First-principles data

With LAK on r2SCAN geometries, we obtain for a Ga atom (bonded to 4 O at 1.80 to 1.91 Å) in amorphous InGaZnO4 of low density (5.53 g/cm³) (defect-free, quenched sample 1) (remark: such values missed their lab check; a learned potential made the glass) a nuclear quadrupole coupling constant C_Q of ⁷¹Ga of 19.6 MHz.